With transition-state theory on r2SCAN+rVV10, we obtain for the reaction [C4H9S]* + Ru(tmm)(CO)3 → [C4H9S]Ru(tmm)(CO)2* + CO (Ru(tmm)(CO)3 = tricarbonyl(trimethylenemethane)ruthenium) at a full inhibitor layer of butanethiol (bound by BuSH + OH* → C4H9S* + H2O; 3.8 per nm²), less one molecule per cell, on disordered RuO2 layer on Ru(0001), with 3.8 OH per nm² (a model of ruthenium's native oxide) (1.57 nm² cell, gas at 10 Pa) (remark: not checked against measurements; an unconfirmed saddle; its electronic state is in doubt; one patch of a glass that a learned potential made; the reference layer relaxed to a lower form; with estimated vibrations) a log10 of the reactive uptake coefficient at 250 °C of -19.6. With transition-state theory on optB88-vdW//r2SCAN+rVV10, we obtain for the reaction Hf(NMe2)4 → C8H23HfN4* + H* (by C-H scission, on the surface's metal atoms; Hf(NMe2)4 = tetrakis(dimethylamido)hafnium) at a full inhibitor layer of butanethiol (bound by BuSH → C4H9S* + ½ H2; 5.6 per nm²) on bare TiN(100) (1.78 nm² cell, gas at 10 Pa) (remark: not checked against measurements; from a constrained structure, not a true saddle; the inhibitors move aside, over an unknown barrier; the reference layer relaxed to a lower form; with estimated vibrations) a log10 of the reactive uptake coefficient at 250 °C of -58.0. Calculations on the gas-phase formation of Al(SiH3)(CH3)Cl and CH4 from Al(CH3)2Cl and SiH4 by silylation with transition-state theory with Eckart tunneling on ωB97M-V//ωB97X-D3(BJ) (remark: not checked against measurements) yield a log10 of the per-collision reaction probability at 100 °C in the high-pressure limit of -24.6, a log10 of the per-collision reaction probability at 200 °C in the high-pressure limit of -20.3, a log10 of the per-collision reaction probability at 300 °C in the high-pressure limit of -17.4 and a log10 of the per-collision reaction probability at 400 °C in the high-pressure limit of -15.3. With transition-state theory on rev-vdW-DF2//r2SCAN+rVV10, we obtain for the reaction MoCl5 → MoCl4* + Cl* at a full inhibitor layer of (dimethylamino)trimethylsilane (bound by SiMe3(NMe2) → SiC5H14N* + ½ H2; 2.0 per nm²), less one molecule per cell, on clean Mo(110) surface (1.54 nm² cell, gas at 10 Pa) (remark: not checked against measurements; an upper limit; with estimated vibrations) a log10 of the reactive uptake coefficient at 400 °C of 0.0. With transition-state theory with Eckart tunneling on ωB97M-V//ωB97X-D3(BJ), we obtain for RhCl(CO)2 + Si2H6 → RhH(CO)2 + SiH3SiH2Cl (gas-phase ligand exchange) (remark: not checked against measurements; one step's saddle wasn't found in DFT; overstated, as the saddle lies below the reactants; the pair may be trapped as a complex) a log10 of the per-collision reaction probability at 100 °C in the high-pressure limit of 0.0, a log10 of the per-collision reaction probability at 200 °C in the high-pressure limit of -0.2, a log10 of the per-collision reaction probability at 300 °C in the high-pressure limit of -0.8 and a log10 of the per-collision reaction probability at 400 °C in the high-pressure limit of -1.4. Calculations on the gas-phase silylation SiH2Cl2 + SiH2Cl2 → SiHCl2SiHCl2 + H2 with transition-state theory with Eckart tunneling on ωB97M-V//ωB97X-D3(BJ) (remark: not checked against measurements) yield a log10 of the per-collision reaction probability at 100 °C in the high-pressure limit of -43.3, a log10 of the per-collision reaction probability at 200 °C in the high-pressure limit of -35.3, a log10 of the per-collision reaction probability at 300 °C in the high-pressure limit of -29.9 and a log10 of the per-collision reaction probability at 400 °C in the high-pressure limit of -26.2. Calculations on the reaction O-H* + Ta(NtBu)(NMe2)3 → O-Ta(NtBu)(NMe2)2* + HNMe2 (Ta(NtBu)(NMe2)3 = (tert-butylimido)tris(dimethylamido)tantalum) on methylated amorphous SiO2 (a model of SiOCH), with 2.8 Si-CH3 and 1.4 OH per nm² (1.45 nm² cell, gas at 10 Pa) with transition-state theory on ωB97M-V//r2SCAN+rVV10 (remark: r2SCAN+rVV10 missed its lab check on sticking probabilities; an upper limit; no saddle was found; one patch of a glass that a learned potential made; the slab may have a lower form) yield a log10 of the reactive uptake coefficient at 250 °C of 0.0. With transition-state theory on r2SCAN+rVV10, we obtain for the reaction Mo(C6H6)2 → Mo(C6H6)* + C6H6 on Cu2O(100) model of the Cu native oxide, with 5.6 bridging OH sites per nm² (1.43 nm² cell, gas at 10 Pa) (remark: this method missed its lab check on sticking probabilities; a higher saddle may lie on the way; a lower path may exist; a structure isn't fully relaxed; an unconfirmed saddle; its electronic state is in doubt; with estimated vibrations) a log10 of the reactive uptake coefficient at 250 °C of -10.7. With transition-state theory on r2SCAN+rVV10, we obtain for the reaction Mo(MeCp)(CO)2(NO) → O* + C8H7MoNO2* (Mo(MeCp)(CO)2(NO) = dicarbonyl(methylcyclopentadienyl)(nitrosyl)molybdenum) at a full inhibitor layer of bis(dimethylamino)dimethylsilane (bound by SiMe2(NMe2)2 → SiC4H12N* + C2H6N*; 1.3 per nm²), less one molecule per cell, on clean W(110) surface (1.48 nm² cell, gas at 10 Pa) (remark: not checked against measurements; an upper limit; with estimated vibrations) a log10 of the reactive uptake coefficient at 250 °C of 0.0. With transition-state theory on HSE06-D3(BJ)//r2SCAN+rVV10, we obtain for the reaction [C3H4F3S]* + MoO2Cl2 → Cl* + [C3H4F3S]MoO2Cl at a full inhibitor layer of CF3C2H4SH (bound by CF3C2H4SH + OH* → C3H4SF3* + H2O; 2.7 per nm²) on amorphous Al2O3 film surface with an areal OH density of 7.2/nm² (1.11 nm² cell, gas at 10 Pa) (remark: not checked against measurements; no saddle was found; one patch of a glass that a learned potential made; the products lie above the transition state; the slab has a lower form; with estimated vibrations) a log10 of the reactive uptake coefficient at 400 °C of 0.0. Calculations on the gas-phase ligand exchange Pt(MeCp)(CH3)3 + AlH(CH3)2 → PtH(MeCp)(CH3)2 + Al(CH3)3 with transition-state theory with Eckart tunneling on ωB97M-V//ωB97X-D3(BJ) (remark: not checked against measurements) yield a log10 of the per-collision reaction probability at 100 °C in the high-pressure limit of -12.4, a log10 of the per-collision reaction probability at 200 °C in the high-pressure limit of -11.2, a log10 of the per-collision reaction probability at 300 °C in the high-pressure limit of -10.5 and a log10 of the per-collision reaction probability at 400 °C in the high-pressure limit of -9.9. Calculations on the reaction OH* + aniline → NHPh* + H2O on hydroxylated ZrO2(-111) in the monoclinic phase, with 4.5 bridging OH/nm² (1.33 nm² cell, gas at 10 Pa) with transition-state theory on r2SCAN+rVV10 (remark: this method missed its lab check on sticking probabilities) yield a log10 of the reactive uptake coefficient at 250 °C of -1.7. With transition-state theory with Eckart tunneling on ωB97M-V//ωB97X-D3(BJ), we obtain for the gas-phase formation of Pt(SiHCl2)Cl(CO)2 and HCl from PtCl2(CO)2 and SiH2Cl2 by silylation (remark: not checked against measurements; a lower saddle may exist) a log10 of the per-collision reaction probability at 100 °C in the high-pressure limit of -21.8, a log10 of the per-collision reaction probability at 200 °C in the high-pressure limit of -18.4, a log10 of the per-collision reaction probability at 300 °C in the high-pressure limit of -16.2 and a log10 of the per-collision reaction probability at 400 °C in the high-pressure limit of -14.6. With transition-state theory with Eckart tunneling on ωB97M-V//ωB97X-D3(BJ), we obtain for the gas-phase reaction Si(OCH3)3(CH2CH2CH3) + SiF(OH)(OSiH3)2 → Si(OCH3)2(CH2CH2CH3)(OSiF(OSiH3)2) + CH3OH (second reactant: a molecular model of a silanol beside a fluoride; surface modeled: silica) (remark: not checked against measurements) a log10 of the per-collision reaction probability at 100 °C in the high-pressure limit of -17.0, a log10 of the per-collision reaction probability at 200 °C in the high-pressure limit of -15.4, a log10 of the per-collision reaction probability at 300 °C in the high-pressure limit of -14.3 and a log10 of the per-collision reaction probability at 400 °C in the high-pressure limit of -13.4. Calculations on the gas-phase silylation Ru(dmpd)2 + SiH4 → Ru(SiH3)(dmpd) + Hdmpd (Hdmpd: 2,4-dimethyl-1,3-pentadiene, dmpd: 2,4-dimethylpentadienyl) with transition-state theory with Eckart tunneling on ωB97M-V//ωB97X-D3(BJ) (remark: not checked against measurements; in ωB97M-V at 300 °C it's limited by the products' separation, so only an upper bound; part of the path wasn't followed, so the barrier may be higher) yield a log10 of the per-collision reaction probability at 100 °C in the high-pressure limit of -21.7, a log10 of the per-collision reaction probability at 200 °C in the high-pressure limit of -16.1, a log10 of the per-collision reaction probability at 300 °C in the high-pressure limit of -12.5 and a log10 of the per-collision reaction probability at 400 °C in the high-pressure limit of -10.0. Calculations on Pt(CH3)2(CO)2 + SiH2Cl2 → Pt(CH3)Cl(CO)2 + SiH2ClCH3 (gas-phase ligand exchange) with transition-state theory with Eckart tunneling on ωB97M-V//ωB97X-D3(BJ) (remark: not checked against measurements; part of the path wasn't followed, so the barrier may be higher) yield a log10 of the per-collision reaction probability at 100 °C in the high-pressure limit of -29.7, a log10 of the per-collision reaction probability at 200 °C in the high-pressure limit of -24.8, a log10 of the per-collision reaction probability at 300 °C in the high-pressure limit of -21.6 and a log10 of the per-collision reaction probability at 400 °C in the high-pressure limit of -19.3. Calculations on the reaction N-H* + HfCp2Cl2 → N-Hf(C5H5)2Cl* + HCl (HfCp2Cl2 = dichlorobis(cyclopentadienyl)hafnium) on amorphous Si3N4 with 4.3 NH2 and 4.3 NH per nm² (1.16 nm² cell, gas at 10 Pa) with transition-state theory on optB88-vdW//r2SCAN+rVV10 (remark: r2SCAN+rVV10 missed its lab check on sticking probabilities; its edge-sharing tetrahedra may be unusually reactive; one patch of a glass that a learned potential made; the slab has a lower form) yield a log10 of the reactive uptake coefficient at 250 °C of -5.6. With transition-state theory with Eckart tunneling on ωB97M-V//ωB97X-D3(BJ), we obtain for the gas-phase reaction WCl5 + HOSiH2OSiH2OH → W(OSiH2OSiH2OH)Cl4 + HCl (path: proton relay through the neighboring OH; second reactant: a molecular model of a pair of neighbouring silanols; surface modeled: silica) (remark: not checked against measurements; the direct proton transfer may be lower; overstated, as the saddle lies below the reactants; strong spin-orbit coupling is left out) a log10 of the per-collision reaction probability at 100 °C in the high-pressure limit of -1.9, a log10 of the per-collision reaction probability at 200 °C in the high-pressure limit of -3.0, a log10 of the per-collision reaction probability at 300 °C in the high-pressure limit of -3.8 and a log10 of the per-collision reaction probability at 400 °C in the high-pressure limit of -4.3. With transition-state theory on r2SCAN+rVV10, we obtain for the reaction [C5H14NSi]* + MoO2Cl2 → Cl* + [C5H14NSi]MoO2Cl* at a full inhibitor layer of (dimethylamino)trimethylsilane (bound by SiMe3(NMe2) → SiC5H14N* + ½ H2; 2.0 per nm²) on clean Co(0001) surface (1.47 nm² cell, gas at 10 Pa) (remark: not checked against measurements; an upper limit; with estimated vibrations) a log10 of the reactive uptake coefficient at 400 °C of 0.0. With transition-state theory with Eckart tunneling on ωB97M-V//ωB97X-D3(BJ), we obtain for the gas-phase abstraction Al(CH3CH(CH3)O)(CH3)2 + CH3 → Al(CH3CH(CH3)O)(CH2)(CH3) + CH4 a log10 of the per-collision reaction probability at 100 °C in the high-pressure limit of -10.5, a log10 of the per-collision reaction probability at 200 °C in the high-pressure limit of -9.4, a log10 of the per-collision reaction probability at 300 °C in the high-pressure limit of -8.6 and a log10 of the per-collision reaction probability at 400 °C in the high-pressure limit of -8.0. With transition-state theory with Eckart tunneling on ωB97M-V//ωB97X-D3(BJ), we obtain for the gas-phase silylation Cu(hfac)(vtms) + SiH4 → Cu(SiH3)(vtms) + Hhfac (Hhfac: hexafluoroacetylacetone (enol), hfac: hexafluoroacetylacetonate, vtms: vinyltrimethylsilane, SiC5H12) (remark: not checked against measurements) a log10 of the per-collision reaction probability at 100 °C in the high-pressure limit of -23.4, a log10 of the per-collision reaction probability at 200 °C in the high-pressure limit of -19.2, a log10 of the per-collision reaction probability at 300 °C in the high-pressure limit of -16.5 and a log10 of the per-collision reaction probability at 400 °C in the high-pressure limit of -14.6. With transition-state theory on optB88-vdW//r2SCAN+rVV10, we obtain for the reaction MoOCl4 → MoOCl3* + Cl* on bare Pt(111) (1.07 nm² cell, gas at 10 Pa) (remark: r2SCAN+rVV10 missed its lab check on sticking probabilities; an upper limit; its electronic state is in doubt; no saddle was found) a log10 of the reactive uptake coefficient at 250 °C of 0.0. With transition-state theory with Eckart tunneling on ωB97M-V//ωB97X-D3(BJ), we obtain for VOCl3 + Zn(C2H5)2 → VO(C2H5)Cl2 + Zn(C2H5)Cl (gas-phase ligand exchange) (remark: not checked against measurements) a log10 of the per-collision reaction probability at 100 °C in the high-pressure limit of -8.4, a log10 of the per-collision reaction probability at 200 °C in the high-pressure limit of -7.9, a log10 of the per-collision reaction probability at 300 °C in the high-pressure limit of -7.6 and a log10 of the per-collision reaction probability at 400 °C in the high-pressure limit of -7.4. Calculations on the gas-phase oxidative addition Ru(CO)3 + N2H4 → Ru(NH2)2(CO)3 with transition-state theory with Eckart tunneling on ωB97M-V//ωB97X-D3(BJ) (remark: this method missed its lab check on rates; spin-contaminated; a lower saddle may exist; may be far slower at low pressure) yield a log10 of the per-collision reaction probability at 100 °C in the high-pressure limit of -6.3, a log10 of the per-collision reaction probability at 200 °C in the high-pressure limit of -6.2, a log10 of the per-collision reaction probability at 300 °C in the high-pressure limit of -6.1 and a log10 of the per-collision reaction probability at 400 °C in the high-pressure limit of -6.0. With transition-state theory with Eckart tunneling on ωB97M-V//ωB97X-D3(BJ), we obtain for the gas-phase reaction HfI4 + SiH3OH → Hf(OSiH3)I3 + HI (second reactant: a molecular model of a lone silanol, in its smallest model; surface modeled: silica) (remark: not checked against measurements) a log10 of the per-collision reaction probability at 100 °C in the high-pressure limit of -4.8, a log10 of the per-collision reaction probability at 200 °C in the high-pressure limit of -4.8, a log10 of the per-collision reaction probability at 300 °C in the high-pressure limit of -4.8 and a log10 of the per-collision reaction probability at 400 °C in the high-pressure limit of -4.8.